Computed values

We ran HISS on interstitial O in beta-Ga2O3 in C2/m (net spin 1 μB at charge -1 and 0 μB at charge -2, in a metastable form at charge -2) (remark: one charge is never the lowest (negative U); one vibration describes it poorly; such values missed their lab check) and found that its S_HR in charge state -1, from the geometry of charge state -2 is 100, its effective phonon energy ħΩ in charge state -1, along the -1/-2 configuration coordinate is 20 meV, its S_HR in charge state -2, from the geometry of charge state -1 is 67 and its effective phonon energy ħΩ in charge state -2, along the -1/-2 configuration coordinate is 35 meV.
We ran DD-r2SCAN on a magnesium dopant on a germanium site (MgGe) in hexagonal germanium(IV) oxide (net magnetization 0 μB (q = 0), 1 μB (q = -1), metastable geometry for q = -1) (remark: it has rearranged away from the named sites; one vibration describes it poorly; such values missed their lab check) and found that its S_HR in charge state 0, from the geometry of charge state -1 is 96, its effective phonon energy ħΩ in charge state 0, along the 0/-1 configuration coordinate is 26 meV, its effective phonon energy ħΩ in charge state -1, along the 0/-1 configuration coordinate is 29 meV and its emission FWHM at 0 K for hole capture in charge state -1 is 0.59 eV.